{"compound": "corundum (Al₂O₃)", "system": "C(Al)-Zn(Al) pair, charge +2, spin 1, about C1 symmetry, nucleus: O with 4 Al at 1.86 to 2.03 Å, 2.54 Å from the atom with the most spin", "method": "r2SCAN on HSE06 geometries", "¹⁷O nuclear quadrupole coupling e²Qq/h [MHz]": 1.05, "∫(ρ↑ − ρ↓) dV over the atom's Voronoi cell [electrons]": 0.085}
{"compound": "monoclinic ZrO₂", "system": "Nb(Zr)-Fᵢ pair, charge -2, spin 1, about C1 symmetry, nucleus: O with 2 Zr at 2.01 to 2.03 Å and 1 Nb at 2.10 Å, 2.1 Å from the atom with the most spin", "method": "DD-PBE0 on HSE06 geometries", "remark": "the sign means little, as η is near 1", "¹⁷O nuclear quadrupole coupling e²Qq/h [MHz]": 1.73}
{"compound": "orthorhombic HfO₂", "space_group": "Pca2₁", "system": "point defect Ta(Hf), charge 0, spin 1/2, about C1 symmetry, nucleus: O with 1 Ta at 2.13 Å and 3 Hf at 2.13 to 2.23 Å, 2.13 Å from the atom with the most spin", "method": "r2SCAN on HSE06 geometries", "remark": "the electron may be partly the host's own", "¹⁷O nuclear quadrupole coupling e²Qq/h [MHz]": -1.90, "∫(ρ↑ − ρ↓) dV over the atom's Voronoi cell [electrons]": 0.042}
{"compound": "ordered Hf₀.₅Zr₀.₅O₂", "space_group": "Pc", "system": "W(Hf)-Oᵢ pair, polar orthorhombic phase, Hf and Zr in alternate (001) planes, charge -1, spin 1/2, about C1 symmetry, nucleus: O with 1 W at 1.99 Å, 1 Hf at 2.11 Å and 1 Zr at 2.16 Å, part of the defect, 1.99 Å from the atom with the most spin", "method": "r2SCAN on HSE06 geometries", "¹⁷O nuclear quadrupole coupling e²Qq/h [MHz]": -3.45, "∫(ρ↑ − ρ↓) dV over the atom's Voronoi cell [electrons]": 0.052}
{"compound": "β-Ga₂O₃", "system": "Fe(Ga)-Liᵢ pair, charge +1, spin 5/2, on the Ga site with 6 O at a mean 2.00 Å, about C1 symmetry, nucleus: O with 1 Li at 1.83 Å, 2 Ga at 1.87 to 2.04 Å and 1 Fe at 2.00 Å, 2.0 Å from the atom with the most spin", "method": "r2SCAN on HSE06 geometries", "¹⁷O nuclear quadrupole coupling e²Qq/h [MHz]": 4.16, "∫(ρ↑ − ρ↓) dV over the atom's Voronoi cell [electrons]": 0.124}
{"compound": "cubic Y2O3", "space_group": "Ia-3", "system": "N on O's site next to Si on Y's site, charge -1, spin 1/2, on the Y site with 6 O at a mean 2.28 Å, about C1 symmetry, nucleus: O with 4 Y at 2.21 to 2.30 Å, 4.17 Å from the atom with the most spin", "method": "r2SCAN on HSE06 geometries", "remark": "this charge is never the stable one; the sign means little, as η is near 1", "¹⁷O nuclear quadrupole coupling e²Qq/h [MHz]": 0.88}